Computed values

Crystal	Space group	Case	Method	Remark	Result
Al₄FeNi₃	P4/mmm	+2.4% biaxial strain in the (100) plane	EAM (force field)	-	lowest optical phonon at the zone centre (negative if imaginary) 80.00 cm⁻¹
PtRuW₂	I4/mmm	-	SevenNet-l3i5 (machine-learned potential)	-	lowest optical phonon at the zone centre (negative if imaginary) 79.38 cm⁻¹
In2GaN3	P-3m1	-	DFT-PBEsol	-	lowest optical phonon at the zone centre (negative if imaginary) 105.5 cm⁻¹; mean lattice thermal conductivity at 300 K 3.735 W/(m K); lattice thermal conductivity across the c axis at 300 K 3.667 W/(m K); lattice thermal conductivity along the c axis at 300 K 3.870 W/(m K); mean lattice thermal conductivity at 300 K with a single isotope of each element 3.738 W/(m K)
CuTiW	P4/nmm	-	DFT-PBEsol	-	lowest optical phonon at the zone centre (negative if imaginary) 110.9 cm⁻¹; resistivity from phonons at 300 K (in the basal plane) 11.05 μΩ cm; resistivity from phonons at 300 K (along c) 20.77 μΩ cm; electron-phonon coupling constant λ 0.255; electrons' mean free path at 300 K 9.845 nm
CMo₂Si	Imm2	-	PET-MAD-S 1.6 (machine-learned potential)	-	lowest optical phonon at the zone centre (negative if imaginary) 152.8 cm⁻¹
FeNbF6	Fm-3m	+1% biaxial strain in the (001) plane	PET-OMat-S (machine-learned potential)	-	lowest optical phonon at the zone centre (negative if imaginary) 18.78 cm⁻¹
Mg₂NbPd₃	P4/mmm	+2% biaxial strain in the (100) plane, other dimensions held	MACE-MPA-0 (machine-learned potential)	-	lowest optical phonon at the zone centre (negative if imaginary) 66.25 cm⁻¹
AsIn₄P₂Sb	P3m1	at 4 GPa	GFN1-xTB (tight binding)	-	lowest optical phonon at the zone centre (negative if imaginary) -32.23 cm⁻¹
Cd₃Mg₂STe₄	R3m	-	DFT-HSE06	-	lowest optical phonon at the zone centre (negative if imaginary) 23.84 cm⁻¹
AlKTe₂	I4̄2d	-	PET-OMAD-S+D3(BJ) (machine-learned potential)	doubtful: it relaxed to a cell whose proportions differ from the given one's by over 8%	lowest optical phonon at the zone centre (negative if imaginary) 26.19 cm⁻¹
Ca₃GaO	Pm3̄m	+1.6% biaxial strain in the (001) plane	HSEsol	doubtful	lowest optical phonon at the zone centre (negative if imaginary) 108.0 cm⁻¹
CaCu₂Zn₃	P6/mmm	-	DFT-PBEsol	-	lowest optical phonon at the zone centre (negative if imaginary) 93.32 cm⁻¹; resistivity from phonons at 300 K (in the basal plane) 10.95 μΩ cm; resistivity from phonons at 300 K (along c) 6.478 μΩ cm; electron-phonon coupling constant λ 0.340; electrons' mean free path at 300 K 12.19 nm